First-principles data

transition-state theory on rev-vdW-DF2//r2SCAN+rVV10 run on chlorinated monoclinic HfO2(-111), with 2.3 terminal Cl and 6.9 bridging Cl per nm², reaction Cl* + Hf(NEtMe)4 → NEtMe* + HfCl(NEtMe)3 (Hf(NEtMe)4 = tetrakis(ethylmethylamido)hafnium), 1.31 nm² cell, gas at 10 Pa (remark: this method missed its lab check on sticking probabilities; includes the strain of a crowded layer) finished: Arrhenius Ea of the reaction from the adsorbed state at 250 °C = 1.61 eV, log10 of the surface reaction rate constant relative to the adsorbed state, k in s⁻¹, T = 250 °C = -5.9, log kb (base 10, backward reaction, s⁻¹) at 250 °C = -4.5, log10 of the reactive uptake coefficient at 250 °C = -19.2